r2SCAN+rVV10 gives ordered CsSn0.5Ge0.5Te2 in P21/c a r2SCAN Boltzmann-transport lattice thermal conductivity κ_l along the best-conducting direction at 300 K of 0.24 W/(m·K).
r2SCAN+rVV10 gives Na2B14P2O4N15H3 in P-1 a volume of 10.3 Å^3/atom.
DFT (r2SCAN) gives RbB2PO6 in I-42d a mass density of 3.45 g/cm³, a formation energy with respect to competing phases of 10 meV/atom and an atomization energy per atom of 5.87 eV per atom.
DFT (r2SCAN) predicts that a ScPtAs(331) slab in F-43m has a γ_surf of 1.54 J m-2.
vdW-DF3-opt2 predicts that hafnium molybdate (HfMo2O8) in C2/m has a mass density of 5.11 g/cm³ and a formation energy with respect to competing phases of 17 meV/atom.
r2SCAN+rVV10 with the gap of HSE06, with independent particles gives ordered CdSbO2I0.5Br0.5 in Pm an Im(ñ) of the film at 193 nm of 1.44 and a thin-film refractive index (n) at λ = 193 nm of 2.54.
DFT (r2SCAN) predicts that a Mg4HgCd4S9(11-20) slab in P3m1 has a γ_surf of 0.52 J m-2.
DFT (r2SCAN) gives KIr2O4 in P21/m a theoretical band gap of 0.00 eV.
DFT (r2SCAN) predicts that a ScMnCo4Al2(01-18) slab in R-3m has a workfunction of 4.48 eV.
DFT (r2SCAN) gives CuAsTeSe in P21/c a formation energy of -0.12 eV per atom.
DFT (r2SCAN) gives a Hf3CoRh2Bi3(010) slab in Imm2 (spin-unpolarized) a workfunction of 3.86 eV.
r2SCAN with the coupling to phonons predicts that CoNi4Zn2Si8 in I-4m2 (spin-orbit: if heavy) has a r2SCAN electronic specific heat coefficient γ, including any spin-orbit correction of 13.77 mJ/(mol K²).
phonons at Γ and the response to a field (r2SCAN+rVV10) predicts that molybdenum ditelluride (MoTe2) in R-3m (temperature: 600, bands: hse06, carriers: electrons, doping: 19) has a static permittivity entered in the AMSET transport calculation of 16.3 and an effective polar-mode energy E_po of 32 meV.
DFT (r2SCAN) gives Tl2Pd3PtSe6 in R-3m a mass density of 7.97 g/cm³, a formation energy with respect to competing phases of -13 meV/atom and an atomization energy per atom of 3.59 eV per atom.
r2SCAN+rVV10 predicts that a BaSrPdO3(001) slab in Fddd has a γ_surf of 0.76 J m-2.
r2SCAN+rVV10 gives a Se8S(010) slab in C2 a γ_surf of 0.20 J m-2.
DFT (r2SCAN) predicts that AgCuSb2S4 in P21/m has a B_0 of 43 GPa.
DFT (r2SCAN) predicts that Zr2AsSe in P4/mmm has a B_0 of 121 GPa.
linear response in r2SCAN predicts that Mo6B5 in Amm2 (spin-orbit: if heavy) has an electron-phonon mass enhancement parameter λ at the r2SCAN level, after any spin-orbit coupling correction of 0.72.
rev-vdW-DF2 predicts that Zr2SiAsSe2 in P-4m2 has a formation energy of -1.11 eV per atom.
DFT (r2SCAN) gives Ta4C3N in Pm-3m a total magnetic moment per atom of 0.00 μ_B/atom.
hybrid DFT (HSE06) predicts that Ga2Se5 in I4/m has a theoretical smallest valence-to-conduction band separation at the same k-point of 2.39 eV, a mass density of 4.95 g/cm³ and a formation energy with respect to competing phases of 59 meV/atom.
hybrid DFT (HSE06) gives CaTi2O5 in Pmmn a theoretical band gap of 4.83 eV.
DFT-PBEsol predicts that the (100) surface of A15 Mo3Ge in Pm-3n has a γ_surf of 2.63 J m-2.